When H_i in a-Ga-Zn-O (Ga:Zn = 1:1) (simulation cell of 162 atoms, sample ID 8) is calculated with r2SCAN (remark: a learned potential made the glass; the activation energy is too high, to judge by measurements), the long-range migration barrier from the deepest site (charge +1) is 1.17 eV.

When an isolated neutral S–V atom pair (lowest state identified, spin-unrestricted SCF) is calculated with scalar-relativistic LDA (remark: unlike r2SCAN's), the net number of unpaired spins (0.2 Å apart) is 1, the net number of unpaired spins (0.8 Å apart) is 1, the net number of unpaired spins (0.9 Å apart) is 1, the net number of unpaired spins (1 Å apart) is 3, the net number of unpaired spins (1.1 Å apart) is 3 and the net number of unpaired spins (1.3 Å apart) is 1.

We ran optB88-vdW//rev-vdW-DF2 on SiH2I2 adsorbed on Si-terminated PtSi(011) (axes b < a < c) precovered with 6.3 Cl per nm² (simulation cell of 1.58 nm² in the surface plane) (remark: the same calculation in rev-vdW-DF2 missed its lab check on clean surfaces; the surface itself rearranges) and found that its adsorption energy (negative if bound) is -0.48 eV.

When a Hf atom (in Br3Hf; bonded to 3 Br, and to 2 N of the surface) of reacted HfBr4 (split into Br3Hf (on N) and Br (on Si)) on amorphous Si<sub>3</sub>N<sub>4</sub> bearing 4.3 NH<sub>2</sub> groups and 4.3 NH groups per square nanometer (0.86 nm⁻² coverage) is calculated with r²SCAN ΔSCF on r²SCAN+rVV10 geometries (remark: its lab check passed, but had no case like this; one small patch, and a learned potential made the glass; the surface is metastable, as it has a lower form; its calibration, in a metal, may not carry over; other products may be lower; less sure, as electrons probably drifted into a level that the hole pulls down; less sure for a transition metal in a compound), the core-level Hf 4f7/2 binding energy (from the vacuum level of the adsorbate-free surface, calibrated to one measured line) is 20.99 eV.